Computed values

compound, symmetry, case, method, remark, Fermi contact term for ⁶⁹Ga [MHz], ⁶⁹Ga anisotropic hyperfine parameter b (A∥ = a + 2b) [MHz]
GaN, -, "Ni_{Ga} defect, charge -1, spin 1, about C1 symmetry, nucleus: Ga with 4 N at 1.90 to 1.96 Å, 3.15 Å from the atom with the most spin", PBEsol on HSE06 geometries, the isotropic part lacks core polarization, 18.0, 1.21
β-Ga2O3, C2/m, "interstitial N, charge +2, spin 1/2, about C1 symmetry, nucleus: Ga with 6 O at 1.91 to 2.17 Å, 3.28 Å from the atom with the most spin", HSE06, the isotropic part lacks core polarization, 29.5, 3.38